## aqueous [Zr(C2O4)(OH)(H2O)4]⁺, pentagonal bipyramidal, singlet, ligand bound by 2 carboxyl O; ligand, in any protonation state: oxalate
B3LYP-D4/C-PCM with no outer waters results
O–H bond length for the most positively charged H: 0.972 Å
zero-point vibrational energy (ZPVE): 358.3 kJ mol⁻¹
Zr coordination number: 7

## [Hf(HPO4)(OH)(H2O)4]⁺ in aqueous solution, pentagonal bipyramidal, singlet, ligand bound by 2 phosphoryl O, protonated at phosphoryl O; ligand, in any protonation state: phosphate
B3LYP-D4/C-PCM with no outer waters results
O–H bond length for the most positively charged H: 0.972 Å
zero-point vibrational energy (ZPVE): 360.8 kJ mol⁻¹
Hf coordination number: 7

## [MoO(NO3)(OH)2(H2O)2] in water, distorted octahedral, doublet, ligand bound by 1 O; ligand, in any protonation state: nitrate
B3LYP-D4/C-PCM with no outer waters results
O–H bond length for the most positively charged H: 0.973 Å
zero-point vibrational energy (ZPVE): 249.4 kJ mol⁻¹
Mo coordination number: 6

## aqueous-phase [Ti(C6H5O3)(OH)(H2O)3]2+, distorted octahedral, singlet, ligand bound by 1 carbonyl O and 1 phenolic O; ligand, in any protonation state: maltolate
B3LYP-D4/C-PCM with no outer waters results
O–H bond length for the most positively charged H: 0.973 Å
zero-point vibrational energy (ZPVE): 498.3 kJ mol⁻¹
Ti coordination number: 6

## aqueous [Au(SO4)2(H2O)2]⁻, square planar, singlet, ligand bound by 2 sulfuryl O; ligand, in any protonation state: sulfate
B3LYP-D4/C-PCM with no outer waters results
O–H bond length for the most positively charged H: 0.977 Å
zero-point vibrational energy (ZPVE): 225.3 kJ mol⁻¹
Au coordination number: 4

## aqueous [Ge(C4H4O6)(H2O)], distorted trigonal pyramidal, singlet, ligand bound by 1 alcohol O and 1 carboxyl O, protonated at alcohol O and carboxyl O; ligand, in any protonation state: L-tartrate
B3LYP-D4/C-PCM with no outer waters results
O–H bond length for the most positively charged H: 0.973 Å
zero-point vibrational energy (ZPVE): 309.4 kJ mol⁻¹
Ge coordination number: 3

## aqueous [Fe(C2H8N2)2(H2O)2]²⁺, octahedral, quintet, ligand bound by 4 amine N; ligand, in any protonation state: ethylenediamine
B3LYP-D4/C-PCM with no outer waters results
O–H bond length for the most positively charged H: 0.970 Å
zero-point vibrational energy (ZPVE): 726.9 kJ mol⁻¹
Fe coordination number: 6

## [Co(NO3)2(H2O)4]⁺ in aqueous solution, octahedral, singlet, ligand bound by 2 O; ligand, in any protonation state: nitrate
B3LYP-D4/C-PCM with no outer waters results
O–H bond length for the most positively charged H: 0.975 Å
zero-point vibrational energy (ZPVE): 362.7 kJ mol⁻¹
Co coordination number: 6